According to PBEsol on HSE06 geometries, In on Sn's site next to Sb on Sn's site in rutile SnO2 in P42/mnm (charge +1, spin 1/2, about Cs symmetry, nucleus: Sn with 6 O at 2.07 to 2.08 Å, 3.7 Å from the atom with the most spin) (remark: the isotropic part lacks core polarization) has an a_iso(¹¹⁹Sn) of 27.0 MHz and an anisotropic part (A∥ − a)/2 of the ¹¹⁹Sn hyperfine interaction of -0.27 MHz. At the r²SCAN on HSE06 geometries level, Al on Si's site next to Sn on Si's site in alpha-quartz SiO2 in P3221 (charge +1, spin 1, about C1 symmetry, nucleus: Sn with 4 O at 1.87 to 2.05 Å, part of the defect, 2.05 Å from the atom with the most spin) (remark: HSE06, which gave the structure, may spread the hole too far; the isotropic part lacks core polarization) shows an a_iso(¹¹⁹Sn) of 95.7 MHz and an anisotropic part (A∥ − a)/2 of the ¹¹⁹Sn hyperfine interaction of 4.35 MHz.